Calculated properties

CuAu-ordered GaAlN2, +1.12% shear deformation between [100] and [001] by PBEsol → calculated bandgap energy 2.76 eV
WAl in #129 by r2SCAN → phonon contribution to the basal-plane electrical resistivity at 300 K 10.98 uOhm cm, 300 K lattice-scattering resistivity along c 33.05 uOhm cm, λe-ph 0.281, conduction-electron mean free path at 300 K 10.68 nm
ZrSn3S7Se in #156 by HSE06+D3(BJ) → me* 0.54 m₀
HfWTi2Si4 in #25 by MS-PBEl → density of electronic states g(E) within roughly 0.2 eV on either side of the Fermi level 0.513 states/eV per atom
scandium tantalate (ScTaO4) in #88 by PBE0 → calculated minimum direct band gap 6.634 eV
TiPd2 in #139, under uniaxial strain of -1% in the [001] direction by HSE06 (remark: without LO-TO splitting) → highest phonon wavenumber at q = 0 (without LO–TO splitting) 219 cm^-1
nitrogen (N) in #20, under 1 GPa by r2SCAN+D3(BJ) → lowest zone-centre optic mode frequency (negative when imaginary) 59.50 cm^-1
Ba2LaBiO6 in C2/m, -1.5% uniaxial strain along [010] by PET-OMAD-S+D3(BJ) (machine-learned potential) → volume 16.5 Å^3/atom
VSeBr in P21/m by LDA → largest local magnetic moment (spin contribution) 1.720 Bohr magnetons
Zr3Mg2 in R-3m, on the lattice of Ti3Mg2 by r2SCAN → density of electronic states g(E) within roughly 0.2 eV on either side of the Fermi level 1.057 states/eV per atom
Mg2BN2Cl in C2/c by HSE06 → lowest zone-centre optic mode frequency (negative when imaginary) 64.12 cm^-1
RuRhCdSn in #216 by PET-OMat-S (machine-learned potential) → incompressibility 156 GPa
wurtzite CdTe in P63mc, +1% uniaxial strain along [0001] by optB88-vdW → E_strained − E_unstrained 0.561 meV/atom, uniaxial normal stress (compression negative) 0.491 GPa
Tl2PbICl3 in #8 by PBEsol → mean bond length at the I site for 4-fold coordination 3.378 Å, mean bond length at the Cl site for 4-fold coordination 3.044 Å
K2Li2TeSe in Pmc21 by PBEsol → E_form -1.10 eV atom⁻¹
FeCu2Ga4 in #139, -3% equibiaxial strain in (100), other strain components zero by r2SCAN → density of electronic states g(E) within roughly 0.2 eV on either side of the Fermi level 0.446 states/eV per atom, E_strained − E_unstrained 26.27 meV/atom, average in-plane stress (tensile positive) -10.96 GPa